First-principles data

| formula | space group | system | theory | result |
|---|---|---|---|---|
| indium phosphide (InP) | F-43m, No. 216 | strained along the (111) plane normal, no lateral cell relaxation | DFT (r2SCAN) | relative change in volume ΔV/V0 under 1.2% tensile strain 1.2 %; relative change in volume ΔV/V0 under 3% tensile strain 3.0 %; relative change in volume ΔV/V0 under 6% tensile strain 6.0 %; relative change in volume ΔV/V0 under 9% tensile strain 9.0 %; relative change in volume ΔV/V0 under 12% tensile strain 12.0 %; relative change in volume ΔV/V0 under 15% tensile strain 15.0 % |
| Si | Fd-3m, No. 227 | ordered alloy with Ge substituting for 1 of 16 Si atoms, charge-neutral Si15Ge cell with F-43m symmetry, sheared on the (111) plane in the [11-2] direction, remaining stresses relaxed to zero | DFT (r2SCAN) | relative volume change at 1.4% shear strain 0.0 %; relative volume change at 3.5% shear strain 0.0 %; relative volume change at 7% shear strain -0.1 %; relative volume change at 10.5% shear strain -0.3 %; relative volume change at 14% shear strain -0.5 %; relative volume change at 17.5% shear strain -0.9 % |